DFT results

r2SCAN ΔSCF on r2SCAN+rVV10 geometries run on bare W(110), surface W atom (bonded to 10 W, and to 2 O of the adsorbate; 0.1 Å above the adsorbate-free surface's top heavy atom) beside reacted H2O2 (split into 2 × OH (on W)), coverage 0.88 per nm² (remark: its lab check passed, but had no case like this; other products may be lower) finished: BE(W 4f7/2) relative to the Fermi edge with single-line experimental calibration = 31.55 eV, W 4f7/2 chemical shift referenced to the substrate's own W 4f7/2 line = 0.16 eV, ΔBE_initial(W 4f7/2) vs. substrate peak = 0.40 eV, final-state term of ΔE_B(W 4f7/2) relative to the substrate peak = -0.24 eV